Ni<sub>2</sub>ZrSn in Fm-3m, No. 225 by DFT (r2SCAN) => cohesive energy 5.06 eV per atom
Heusler Co<sub>2</sub>MnSn by DFT (r2SCAN) => cohesive energy 4.12 eV per atom